Calculated properties

Q: What does r2SCAN+U give for monoclinic AgV$_{2}$(PO$_{4}$)(P$_{2}$O$_{7}$) [#15]?
A: The volume is 11.7 Å³/atom.

Q: What does r2SCAN give for RbCdRhF6 [Imma]?
A: The volume is 17.1 Å³/atom.